Calculations on an O atom (bonded to 2 Ga and 1 Zn; 2.93 Å from the defect) at an O vacancy holding one H (charge +1; as H on metal; the missing O was bonded to 1 Ga and 3 Zn; nearest metals Ga at 1.7 Å, Zn at 2.0 Å, Zn at 2.3 Å, Zn at 2.6 Å and Ga at 3.8 Å) in underdense amorphous InGaZnO4 of density 4.75 g/cm³ with HSE06 on r2SCAN geometries (remark: such values missed their lab check; a learned potential made the glass) yield a NQCC C_Q for ¹⁷O of 4.90 MHz.